DFT results

ferroelectric LiTaO$_{3}$, niobium atom occupying a lithium lattice site (NbLi), substitution level 1/8 | r2SCAN | total magnetic moment per cell 2 μ_B
β-NaN$_{3}$, neutral sodium self-interstitial ($\mathrm{Na_{i}}$), supercell of 32 atoms | r²SCAN+D3(BJ)-ATM | total magnetic moment per cell 1 μ_B | max. atomic spin moment m$_{s}$ 0.072 μ_B
ordered HfS$_{1.5}$Se$_{0.5}$ in P3m1, no. 156, vanadium atom occupying a hafnium lattice site (site 4 of 4), substitution level 1/12 | rVV10 | total magnetic moment per cell 1.064 μ_B | max. atomic spin moment m$_{s}$ 1.262 μ_B
MgZnS2 in P-4m2, Cu substituting for Mg, 1 in 8 | r2SCAN | total magnetic moment per cell 1 μ_B | max. atomic spin moment m$_{s}$ 0.394 μ_B
scheelite-type SrMoO4 in I41/a, Gd substituting for Sr, 1 in 4 | r2SCAN | total magnetic moment per cell 8 μ_B | max. atomic spin moment m$_{s}$ 6.967 μ_B
B$_{3}$Si in Imma, no. 74, chromium atom occupying a boron lattice site (CrB) (site 2 of 4), substitution level 1/24 | PBEsol | total magnetic moment per cell 3 μ_B | max. atomic spin moment m$_{s}$ 2.235 μ_B
MgMn$_{2}$SnO$_{6}$ in R3, no. 146, chlorine atom occupying an oxygen lattice site (ClO) (site 1 of 2), substitution level 1/24 | r²SCAN+rVV10 | total magnetic moment per cell 33 μ_B | max. atomic spin moment m$_{s}$ 4.197 μ_B
Ga$_{3}$AlN$_{2}$P$_{2}$ in Amm2, no. 38, lead atom occupying an aluminum lattice site (PbAl), substitution level 1/4 | LDA (remark: doubtful) | total magnetic moment per cell 0.004 μ_B | max. atomic spin moment m$_{s}$ 0.000 μ_B
NaAg$_{2}$InCl$_{6}$ in R3, no. 146, tin atom occupying an indium lattice site (SnIn), substitution level 1/4 | r²SCAN+rVV10 | total magnetic moment per cell 1 μ_B | max. atomic spin moment m$_{s}$ 0.289 μ_B
CdBi$_{2}$PbO$_{6}$ in R3, no. 146, nitrogen atom occupying an oxygen lattice site (NO) (site 1 of 2), substitution level 1/24 | WC | total magnetic moment per cell 1 μ_B | max. atomic spin moment m$_{s}$ 0.661 μ_B
In$_{5}$Al$_{2}$As$_{7}$ in P1, no. 1, neutral antisite indium on the arsenic sublattice (InAs) (site 6 of 7), supercell of 28 atoms | BLYP (remark: doubtful) | total magnetic moment per cell 0.216 μ_B | max. atomic spin moment m$_{s}$ 0.060 μ_B
NaCl-type MgSe, bismuth atom occupying a selenium lattice site (BiSe), substitution level 1/27 | mBEEF | total magnetic moment per cell 0.999 μ_B | max. atomic spin moment m$_{s}$ 0.303 μ_B
pyrite-type SnN$_{2}$, neutral nitrogen vacancy (VN), supercell of 24 atoms | SOGGA (remark: doubtful) | total magnetic moment per cell 0.142 μ_B | max. atomic spin moment m$_{s}$ 0.019 μ_B
HfVS2Se2 in Cm, neutral Se vacancy (next to 1 Hf and 2 V), 36-atom cell | HSE06+D3(BJ) | total magnetic moment per cell 8.006 μ_B | max. atomic spin moment m$_{s}$ 1.687 μ_B
SrCaMnSe3 in Cmcm, P substituting for Se (6-fold site), 1 in 18 | r²SCAN+rVV10 (remark: not the ground state) | total magnetic moment per cell 29 μ_B | max. atomic spin moment m$_{s}$ 4.319 μ_B
K$_{2}$FeGeTe$_{4}$ in I-42m, no. 121, neutral iron vacancy (VFe), supercell of 32 atoms | r2SCAN | total magnetic moment per cell 14 μ_B | max. atomic spin moment m$_{s}$ 3.695 μ_B
Y$_{6}$NiBr$_{10}$ in P-1, no. 2, selenium atom occupying a bromine lattice site (SeBr) (site 4 of 5), substitution level 1/20 | N12 | total magnetic moment per cell 0.994 μ_B | max. atomic spin moment m$_{s}$ 0.096 μ_B
Mn2Cl2BrI in Cm, neutral Br-on-I antisite, 24-atom cell | LDA | total magnetic moment per cell 0.000 μ_B | max. atomic spin moment m$_{s}$ 4.268 μ_B
Y3CTe in Cmcm, Gd substituting for Y (14-fold site), 1 in 18 | r2SCAN (remark: doubtful) | total magnetic moment per cell 7.214 μ_B
VP$_{2}$O$_{7}$ in C2/c, no. 15, iron atom occupying a vanadium lattice site ($\mathrm{Fe_{V}}$), substitution level 1/4 | PBEsol | total magnetic moment per cell 7 μ_B | max. atomic spin moment m$_{s}$ 3.645 μ_B
CsNaSe in P4/nmm, no. 129, neutral hydrogen interstitial defect ($\mathrm{H_{i}}$), supercell of 24 atoms | LAK | total magnetic moment per cell 1 μ_B | max. atomic spin moment m$_{s}$ 0.220 μ_B
ZnIn$_{2}$S$_{2}$Se$_{2}$ in P1, no. 1, phosphorus atom occupying a sulfur lattice site (PS) (site 2 of 2), substitution level 1/10 | r²SCAN+D3(BJ)-ATM | total magnetic moment per cell 1 μ_B | max. atomic spin moment m$_{s}$ 0.470 μ_B
Cd3HgS3Te in Pmm2, P substituting for S (site 2 of 3), 1 in 12 | PBEsol (remark: doubtful: the k-mesh, or the interpolation on it, may be too coarse) | total magnetic moment per cell 0.332 μ_B | max. atomic spin moment m$_{s}$ 0.054 μ_B
α-As2Te3 in C2/m, V substituting for Te (site 1 of 3), 5.56% V | r²SCANh | total magnetic moment per cell 3 μ_B | max. atomic spin moment m$_{s}$ 2.569 μ_B